Relaxed structures from a DFT study of GeTe (R3m); polar rhombohedral structure, in hydrostatic tension

They can include metastable forms, forms that only their symmetry keeps from distorting, and reference structures, such as a clean host or a free molecule. Many lattices were held, and may come from another functional.

The crystal (GeTe), relaxed in r2SCAN with its hydrostatic tensile strain held at 0.8%:
{"group": "R3m", "cell": {"a": 4.201, "c": 11.258}, "sites": [["Ge", "3a", 0, 0, 0.7694], ["Te", "3a", 0, 0, 0.2306]]}

The crystal (GeTe), relaxed in r2SCAN with its hydrostatic tensile strain held at 2%:
{"group": "R3m", "cell": {"a": 4.211, "c": 11.599}, "sites": [["Ge", "3a", 0, 0, 0.2285], ["Te", "3a", 0, 0, 0.7715]]}

The crystal (GeTe), relaxed in r2SCAN with its hydrostatic tensile strain held at 4%:
{"group": "R3m", "cell": {"a": 4.198, "c": 12.333}, "sites": [["Ge", "3a", 0, 0, 0.2249], ["Te", "3a", 0, 0, 0.7751]]}

The crystal (GeTe), relaxed in r2SCAN with its hydrostatic tensile strain held at 3%:
{"group": "R3m", "cell": {"a": 4.208, "c": 11.948}, "sites": [["Ge", "3a", 0, 0, 0.2267], ["Te", "3a", 0, 0, 0.7733]]}

The crystal (GeTe), relaxed in r2SCAN with its hydrostatic tensile strain held at 3.5%:
{"group": "R3m", "cell": {"a": 4.205, "c": 12.132}, "sites": [["Ge", "3a", 0, 0, 0.2258], ["Te", "3a", 0, 0, 0.7742]]}

The crystal (GeTe), relaxed in r2SCAN with its hydrostatic tensile strain held at 6%:
{"group": "R3m", "cell": {"a": 4.139, "c": 13.305}, "sites": [["Ge", "3a", 0, 0, 0.2216], ["Te", "3a", 0, 0, 0.7784]]}

The crystal (GeTe), relaxed in r2SCAN with its hydrostatic tensile strain held at 5%:
{"group": "R3m", "cell": {"a": 4.175, "c": 12.788}, "sites": [["Ge", "3a", 0, 0, 0.2233], ["Te", "3a", 0, 0, 0.7767]]}

The crystal (GeTe), relaxed in r2SCAN with its hydrostatic tensile strain held at 4.43%:
{"group": "R3m", "cell": {"a": 4.189, "c": 12.521}, "sites": [["Ge", "3a", 0, 0, 0.7758], ["Te", "3a", 0, 0, 0.2242]]}

The crystal (GeTe), relaxed in PBEsol with its hydrostatic tensile strain held at 0.8%:
{"group": "R3m", "cell": {"a": 4.186, "c": 10.583}, "sites": [["Ge", "3a", 0, 0, 0.2374], ["Te", "3a", 0, 0, 0.7626]]}

The crystal (GeTe), relaxed in PBEsol with its hydrostatic tensile strain held at 2%:
{"group": "R3m", "cell": {"a": 4.215, "c": 10.817}, "sites": [["Ge", "3a", 0, 0, 0.765], ["Te", "3a", 0, 0, 0.235]]}

The crystal (GeTe), relaxed in PBEsol with its hydrostatic tensile strain held at 4%:
{"group": "R3m", "cell": {"a": 4.253, "c": 11.252}, "sites": [["Ge", "3a", 0, 0, 0.2312], ["Te", "3a", 0, 0, 0.7688]]}

The crystal (GeTe), relaxed in PBEsol with its hydrostatic tensile strain held at 8%:
{"group": "R3m", "cell": {"a": 4.248, "c": 12.533}, "sites": [["Ge", "3a", 0, 0, 0.224], ["Te", "3a", 0, 0, 0.776]]}

The crystal (GeTe), relaxed in PBEsol with its hydrostatic tensile strain held at 5%:
{"group": "R3m", "cell": {"a": 4.263, "c": 11.514}, "sites": [["Ge", "3a", 0, 0, 0.2293], ["Te", "3a", 0, 0, 0.7707]]}

The crystal (GeTe), relaxed in PBEsol with its hydrostatic tensile strain held at 6%:
{"group": "R3m", "cell": {"a": 4.267, "c": 11.808}, "sites": [["Ge", "3a", 0, 0, 0.7725], ["Te", "3a", 0, 0, 0.2275]]}

The crystal (GeTe), relaxed in PBEsol with its hydrostatic tensile strain held at 6.74%:
{"group": "R3m", "cell": {"a": 4.267, "c": 12.042}, "sites": [["Ge", "3a", 0, 0, 0.2262], ["Te", "3a", 0, 0, 0.7738]]}

The crystal (GeTe), relaxed in RPBE with its hydrostatic tensile strain held at 0.8%:
{"group": "R3m", "cell": {"a": 4.268, "c": 11.583}, "sites": [["Ge", "3a", 0, 0, 0.2295], ["Te", "3a", 0, 0, 0.7705]]}

The crystal (GeTe), relaxed in RPBE with its hydrostatic tensile strain held at 2%:
{"group": "R3m", "cell": {"a": 4.274, "c": 11.96}, "sites": [["Ge", "3a", 0, 0, 0.7726], ["Te", "3a", 0, 0, 0.2274]]}

The crystal (GeTe), relaxed in RPBE with its hydrostatic tensile strain held at 4%:
{"group": "R3m", "cell": {"a": 4.242, "c": 12.813}, "sites": [["Ge", "3a", 0, 0, 0.2236], ["Te", "3a", 0, 0, 0.7764]]}

The crystal (GeTe), relaxed in RPBE with its hydrostatic tensile strain held at 2.5%:
{"group": "R3m", "cell": {"a": 4.269, "c": 12.158}, "sites": [["Ge", "3a", 0, 0, 0.7736], ["Te", "3a", 0, 0, 0.2264]]}

The crystal (GeTe), relaxed in RPBE with its hydrostatic tensile strain held at 3.75%:
{"group": "R3m", "cell": {"a": 4.247, "c": 12.698}, "sites": [["Ge", "3a", 0, 0, 0.7759], ["Te", "3a", 0, 0, 0.2241]]}

The crystal (GeTe), relaxed in RPBE with its hydrostatic tensile strain held at 3.5%:
{"group": "R3m", "cell": {"a": 4.253, "c": 12.581}, "sites": [["Ge", "3a", 0, 0, 0.2245], ["Te", "3a", 0, 0, 0.7755]]}

The crystal (GeTe), relaxed in RPBE with its hydrostatic tensile strain held at 3%:
{"group": "R3m", "cell": {"a": 4.266, "c": 12.345}, "sites": [["Ge", "3a", 0, 0, 0.7745], ["Te", "3a", 0, 0, 0.2255]]}

The crystal (GeTe), relaxed in RPBE with its hydrostatic tensile strain held at 3.25%:
{"group": "R3m", "cell": {"a": 4.26, "c": 12.462}, "sites": [["Ge", "3a", 0, 0, 0.775], ["Te", "3a", 0, 0, 0.225]]}
